Simulation summary

Ni(CO)4_ad → Ni(CO)3_ad + CO_ad on Ni-precovered NiSi2(111) (Si-term., 15.6 Ni_ad/nm²), 1.15 nm² cell
functional: optB88-vdW//rev-vdW-DF2
remark: this method puts whole depositions too far uphill; an adsorbed state may be short-lived; it may split as it lands
ΔrE for separately adsorbed species: -2.62 eV

Si(110) surface with each topmost Si atom bonded to one H atom, etch step (*Si)SiF3 + F2(g) → *SiF + SiF4(g) (F2 breaking the last Si-Si back bond; once the site has reacted with 2 HF), 1.25 nm² cell
functional: r2SCAN+rVV10
remark: not checked against measurements; may include the relief of strain in an etched pit
net energy change from isolated reactants to isolated products: -9.19 eV

reaction Cu(CF2C(O)CHC(CF3)O)(hfac)* → Cu(CF2C(O)CHC(CF3)O)* + hfac* on Al/Cu-terminated η2-CuAl(001) (axes b < c < a), hfac: hexafluoroacetylacetonate
functional: rev-vdW-DF2
remark: this method puts whole depositions too far uphill
ΔrE for separately adsorbed species: -0.75 eV

clean InAs(110) slab, etch step (*AsH)(*Cl)InCl2 → the surface without it + InCl3(g) (InCl3 leaving; once the site has reacted with 3 HCl), 1.57 nm² cell
functional: rev-vdW-DF2//r2SCAN+rVV10
remark: not checked against measurements
ΔE_rxn including desorption of the products: 1.59 eV
desorption energy of the gaseous reaction product: 1.59 eV

elementary step CN* → C* + N* on RuAl(110) (Al/Ru-terminated)
functional: r2SCAN+rVV10//rev-vdW-DF2
remark: not checked against measurements; the slab's lower magnetic state isn't used
ΔrE for separately adsorbed species: -0.65 eV

the reaction Al(CH3)2BrCl* → Al(CH3)BrCl* + CH3* on Al-terminated D023-ZrAl3(110)
functional: rev-vdW-DF2
remark: this method puts whole depositions too far uphill
ΔrE for separately adsorbed species: -0.47 eV

AlF* + H* → Al* + HF* on the Pt(111) surface
functional: optB88-vdW//rev-vdW-DF2
remark: this method puts whole depositions too far uphill
ΔrE for separately adsorbed species: 2.33 eV

AlN in the amorphous state, reaction Al-N + H2S → Al-SH + H-N of one molecule with one Al-N bond, mean over 3 typical bonds
functional: rev-vdW-DF2 on r2SCAN+rVV10 geometries
remark: the same calculation in r2SCAN+rVV10 missed its lab check on reaction energies; a learned potential made the glass; the search is unsure in glasses with a metal; many such bonds gave no path; at some sites the attacked bond doesn't fully break
reaction energy ΔE referenced to the isolated molecule and the bare glass, negative if favorable: 3.83 eV

the reaction NH3* → NH2* + H* on Rh(111) precovered with 2.5 Me-amd per nm², 1.57 nm² cell, Me-amd: N,N'-dimethylacetamidinate
functional: rev-vdW-DF2
remark: not checked against measurements
ΔrE for separately adsorbed species: -0.02 eV

LiF surface with (100) orientation, ligand transfer F* + Ga(NMe2)3 → NMe2* + GaF(NMe2)2, which hands NMe2 to a top Li atom (originally bonded to 5 F), 1.18 nm² cell
functional: rev-vdW-DF2//r2SCAN+rVV10
remark: not checked against measurements; the product has a lower form
energy of reaction between the separated reactants and the separated products: 2.98 eV

N(CH3)2* → CH3NCH2* + H* on the Al-terminated Ni2Al3(10-11) surface
functional: optB88-vdW//rev-vdW-DF2
remark: not checked against measurements
ΔrE for separately adsorbed species: -0.26 eV

Si0.5Ge0.5(100)-(2×1), with one Cl on each dimer atom, etch step (*Si)GeCl3 + *Si-Cl → *Si-*Si + GeCl4(g), where the two that stay were already bonded before the step (GeCl4 leaving, with a neighbour's Cl; once the site has reacted with 2 HCl), at the Ge that starts bonded to Cl at 2.15, Cl at 2.15, Cl at 2.15 and Si at 2.43 Å, whose 2.43 Å bond breaks, 1.22 nm² cell
functional: HSE06-D3(BJ)//r2SCAN+rVV10
remark: r2SCAN+rVV10 missed its lab check on desorption; includes the strain of a crowded layer; may include the relief of strain in an etched pit; one random arrangement of the alloy
ΔE for the reaction giving separated products: 2.14 eV

reaction Mo((CH3)3CN)2(N(CH3)2)2* → Mo((CH3)3CN)2(N(CH3)2)* + N(CH3)2* on Si-terminated Mo5Si3(110)
functional: optB88-vdW//rev-vdW-DF2
remark: this method puts whole depositions too far uphill
ΔrE for separately adsorbed species: -1.28 eV

CFO* → CF* + O* on Ru(0001) precovered with 9.8 O/nm², 1.02 nm² cell
functional: RPBE//rev-vdW-DF2
remark: not checked against measurements
ΔrE for separately adsorbed species: 0.12 eV

elementary step Ta(CH3OH)(CH3O)2N(ad) → Ta(CH3O)2N(ad) + CH3OH(ad) on ε-TaN(10-11) terminated by N atoms
functional: rev-vdW-DF2
remark: this method puts whole depositions too far uphill
ΔrE for separately adsorbed species: -0.59 eV

Cl-covered monoclinic HfO2(-111), 9.2 Cl atoms/nm², ligand transfer Cl* + Si(CH3)3(NMe2) → NMe2* + SiCl(CH3)3, which hands NMe2 to a top Hf atom (originally bonded to 4 O and 3 Cl), 1.31 nm² cell
functional: r2SCAN+rVV10
remark: not checked against measurements; a far lower form of the product probably exists; includes the strain of a crowded layer; the product has a lower form
energy of reaction between the separated reactants and the separated products: 1.44 eV
desorption energy of the gaseous reaction product: 0.42 eV

Si2H6 decomposition (Si2H6* → 2 SiH3*) on Si-terminated CoSi2(111) predosed with 6.3 CH2CHCH2 per nm², 1.12 nm² cell
functional: optB88-vdW//rev-vdW-DF2
remark: not checked against measurements; the surface itself rearranges; the layer rearranges into a higher form than its reference, and a lower one may exist; the search may have missed a lower arrangement of the layer
ΔrE for separately adsorbed species: 0.76 eV

amorphous Ta3N5, reaction Ta-N + HBr → Ta-Br + H-N of one molecule with one Ta-N bond, at one 2.04 Å bond picked as typical, with the attacked Ta bonded to 5 N, and the leaving N to 4 Ta at angles of 97°, 98° and 140° to the bond
functional: rev-vdW-DF2 on r2SCAN+rVV10 geometries
remark: the same calculation in r2SCAN+rVV10 missed its lab check on reaction energies; a learned potential made the glass; other bonds change too; the search is unsure in glasses with a metal; the molecule splits at another bond first; the attacked bond doesn't fully break
reaction energy ΔE referenced to the isolated molecule and the bare glass, negative if favorable: 2.43 eV

the reaction Mo((CH3)3CN)Cl2* → Mo((CH3)3CN)Cl* + Cl* on Mo(110)
functional: r2SCAN+rVV10//rev-vdW-DF2
remark: this method puts whole depositions too far uphill; a bond is so stretched that an adsorbate may be little more than its pieces
ΔrE for separately adsorbed species: -0.76 eV

reaction Mo(CO)3* → Mo(CO)2* + CO* on Mo/Si-terminated tetragonal MoSi2(110)
functional: RPBE//rev-vdW-DF2
remark: this method puts whole depositions too far uphill
ΔrE for separately adsorbed species: -0.49 eV

reaction AlH(CH3)2* → AlH(CH3)* + CH3* on Al/Ni-terminated NiAl(110) precovered with 3.0 Me-amd per nm², 1.64 nm² cell, Me-amd: N,N'-dimethylacetamidinate
functional: optB88-vdW//rev-vdW-DF2
remark: this method puts whole depositions too far uphill
ΔrE for separately adsorbed species: -0.32 eV

reaction SiH4* → SiH3* + H* on Si-terminated Mo3Si(110) precovered with 3.7 PF3 per nm², 1.35 nm² cell
functional: optB88-vdW//rev-vdW-DF2
remark: not checked against measurements; the layer rearranges into a higher form than its reference, and a lower one may exist
ΔrE for separately adsorbed species: 0.20 eV

amorphous HfSiO4, reaction Hf-O + HBr → Hf-Br + H-O of one molecule with one Hf-O bond, at one 2.02 Å bond picked as typical, with the attacked Hf bonded to 6 O, and the leaving O to 3 Hf at angles of 113° and 147° to the bond
functional: r2SCAN+rVV10
remark: this method missed its lab check on reaction energies; a learned potential made the glass; other bonds change too; the search is unsure in glasses with a metal; the molecule splits at another bond first; the attacked bond doesn't fully break
reaction energy ΔE referenced to the isolated molecule and the bare glass, negative if favorable: 0.88 eV

4H-SiC(0001) with 1 ML OH (one per top Si atom), reaction O-H* + WF6 → O-WF5* + HF (first ligand exchange), 0.98 nm² cell
functional: RPBE//r2SCAN+rVV10
remark: not checked against measurements; on the hexagonally stacked one of this polytype's two terraces
E(separated products) − E(separated reactants): 0.93 eV
reaction energy ΔE, separated reactants → adsorbed products (before desorption): 1.06 eV
energy cost of desorbing the gaseous product from the surface: -0.13 eV